compound  space group  theory  volume [Å³ per atom]
Sc3Y2Ga2N7  R3m  CHGNet 0.3.0+D3(BJ) (machine-learned potential)  11.7
Mg4Se3S  P-43m  DFT-PBEsol  25.2
C6H12N2Te4  P-1  rVV10  13.4
SrScAuSe3  P21/m  DFT (r2SCAN)  24.3